{"compound": "LaSb3Te6", "space_group": "P21/m", "system": "Sb-121 Mossbauer data", "method": "r2SCAN+rVV10", "average isomer shift relative to InSb [mm/s]": -5.94}
{"compound": "Pd3ScSr2Sb4", "space_group": "P-4m2", "system": "Sb-121 Mossbauer data", "method": "r2SCAN", "average isomer shift relative to InSb [mm/s]": 0.50}
{"compound": "SnInSb", "space_group": "R3m", "system": "Sb-121 Mossbauer data", "method": "r2SCAN+rVV10", "average isomer shift relative to InSb [mm/s]": -0.95}
{"compound": "Sb2S3", "space_group": "P21/c", "system": "121Sb Mössbauer spectrum", "method": "r2SCAN+rVV10", "average isomer shift relative to InSb [mm/s]": -4.63}